{"formula": "TlSe-type In0.5Ga0.5Te", "case": "S on the Te site (S_Te), dopant: S, 6.25%", "xc": "r2SCAN", "lattice constant a [Å]": 8.523, "lattice constant c [Å]": 6.734, "mean distance from the doped site to its 2 nearest neighbours [Å]": 2.302, "change in volume per atom [%]": -1.140}